First-principles data

m-hafnium(IV) oxide, Ba_Hf–H_i complex, O site (3 × Hf, 2.04–2.14 Å), q = -3 / DFT (r2SCAN) / QTAIM charge of a single O atom 3.0 Å away from the defect centre: -1.27 e / QTAIM charge of a single O atom 3.1 Å away from the defect centre: -1.34 e / QTAIM charge of a single O atom 3.2 Å away from the defect centre: -1.33 e / QTAIM charge of a single O atom 3.3 Å away from the defect centre: -1.26 e / QTAIM charge of a single O atom 3.4 Å away from the defect centre: -1.35 e / QTAIM charge of a single Hf atom 3.4 Å away from the defect centre: 2.61 e
hydroxylated monoclinic ZrO2(-111) surface (4.5 bridging OH/nm²), surface O atom (bonded to H and 2 Zr, and to Co of the adsorbate; donating an H bond to O; 0.3 Å below the adsorbate-free surface's top heavy atom) beside reacted dicobalt hexacarbonyl tert-butylacetylene (rearranged), θ = 0.75 nm⁻² / r2SCAN on r2SCAN+rVV10 geometries (remark: other products may be lower) / ground-state Bader charge of O: -1.30 e / final-state Bader charge of O, including the core-hole charge: -0.87 e
(0001) face of hexagonal-phase La2O3 after hydroxylation, with OH at an areal density of 10.0 nm⁻², surface O atom (bonded to H and 2 La; 0.2 Å above the adsorbate-free surface's top heavy atom) beside reacted F2 (split into 2 × F (on La)), θ = 0.83 nm⁻² / r2SCAN on r2SCAN+rVV10 geometries (remark: one of several forms of this termination; the surface is metastable, as it has a lower form; other products may be lower) / ground-state Bader charge of O: -1.35 e
(101) face of alpha-cristobalite SiO2 carrying 4.9 hydroxyls per square nanometre as single silanols, surface O atom (bonded to H and Si, and to Al of the adsorbate; donating an H bond to O; level with the adsorbate-free surface's top heavy atom) beside the adsorbed product of the step O-AlMeCl* + O3 → O-AlCl(CH2-OOOH)* (earlier: AlMe2Cl monomer binds at O-H and loses Me as CH4), θ = 0.61 nm⁻² / r2SCAN on r2SCAN+rVV10 geometries (remark: the product may have lower forms) / ground-state Bader charge of O: -1.58 e / final-state Bader charge of O, including the core-hole charge: -0.91 e